First-principles data

crystal & case & functional & remark & log10 of the fractional coverage of physisorbed or chemisorbed intact molecules in equilibrium with the gas at 250 °C, not counting reactions \\
\hline
a-SiO2 (4.1 OH/nm²) & RuO4 adsorbed on a full inhibitor layer of HCOOH (bound by HCOOH + OH* → CHO2* + H2O; 4.1 per nm²), less one molecule per cell,, at a gas pressure of 10 Pa, in a 1.45 nm² simulation cell & transition-state theory on optB88-vdW//r2SCAN+rVV10 & not checked against measurements; one patch of a glass that a learned potential made; the slab has a lower form; with estimated vibrations & -5.0 \\
amorphous Si3N4 surface with 4.3 NH2 nm⁻² and 4.3 NH nm⁻² & RuO4 adsorbed on a full inhibitor layer of hexafluoroacetylacetone (enol) (bound by Hhfac + NH2* → C5HO2F6* + NH3; 1.7 per nm²), less one molecule per cell,, at a gas pressure of 10 Pa, in a 1.16 nm² simulation cell & transition-state theory on optB88-vdW//r2SCAN+rVV10 & not checked against measurements; one patch of a glass that a learned potential made; the slab has a lower form; with estimated vibrations & -4.0 \\
clean tungsten (110) surface & (cyclopentadienyl)tris(dimethylamido)hafnium adsorbed on a full inhibitor layer of butanoic acid (bound by nPrCOOH → C4H7O* + O* + ½ H2; 4.0 per nm²), at a gas pressure of 10 Pa, in a 1.48 nm² simulation cell & transition-state theory on rev-vdW-DF2//r2SCAN+rVV10 & not checked against measurements; with estimated vibrations & -7.7 \\
clean ruthenium (0001) surface & tetrakis(tert-butoxo)hafnium adsorbed on a full inhibitor layer of trimethoxy(propyl)silane (bound by Si(nPr)(OMe)3 → SiC6H15O3* + ½ H2; 1.9 per nm²), less one molecule per cell,, at a gas pressure of 10 Pa, in a 1.57 nm² simulation cell & transition-state theory on optB88-vdW//r2SCAN+rVV10 & not checked against measurements; with estimated vibrations & -3.1 \\